Computed values

Ti3Rh2Au [P4/mmm] by r2SCAN => magnetisation 0.23 T, spin polarisation at Fermi level 2 %
MgVNi₁₄ [P4/mmm] by r2SCAN => magnetisation 0.48 T, spin polarisation at Fermi level -76 %
Cu₆GaO₈ [Fm3̄m] by r2SCAN => magnetisation 0.064 T, spin polarisation at Fermi level -85 %
Y₄Ga₃Sn [Pmm2] by r2SCAN => magnetisation 0.065 T, spin polarisation at Fermi level 3 %